a free-standing (010) film of 6 cation layers cut from polar orthorhombic (Pca21) HfO2, polar axis c, with 2 H2O taken up on each face per 26 Å² cell / r²SCAN+rVV10 (remark: not checked against measurements; the bare film is only metastable; sensitive to the arrangement of H) / ionization energy shift with respect to the bare film (referenced to the bulk band edge, average of both faces) -0.59 eV
vacuum-separated Hf$_{0.5}$Zr$_{0.5}$O$_{2}$ (101) slab containing 8 cation planes and constructed from the non-centrosymmetric orthorhombic structure (space group Pca2_1), polar axis c, Hf and Zr in alternate planes, with 1 × (O replaced by 2 Cl) on each face per 37 Å² cell / one-shot HSE06 on r²SCAN+rVV10 orbitals and geometries (remark: not checked against measurements; the bare film is only metastable; it may have no barrier to the lower form; only metastable) / ionization energy shift with respect to the bare film (referenced to the bulk band edge, average of both faces) 1.97 eV
freestanding 6-cation-layer (001) slab cleaved from bulk C2/m β-Ga$_{2}$O$_{3}$, indexed on a 12.2 × 3.0 × 5.8 Å cell, 2×1 cell, with 2 × (O replaced by NH) on each face per 37 Å² cell / one-shot HSE06 on r²SCAN+rVV10 orbitals and geometries (remark: not checked against measurements; sensitive to the arrangement of H) / ionization energy shift with respect to the bare film (referenced to the bulk band edge, average of both faces) -2.60 eV
unsupported (001) nanosheet comprising 6 cationic layers of t-ZrO$_{2}$ (P42/nmc), indexed on a 3.6 × 3.6 × 5.2 Å cell, with 2 NH3 taken up on each face per 26 Å² cell / r²SCAN+rVV10 (remark: not checked against measurements; the bare film is only metastable; it may have no barrier to the lower form; sensitive to the arrangement of H; only metastable) / ionization energy shift with respect to the bare film (referenced to the bulk band edge, average of both faces) -3.62 eV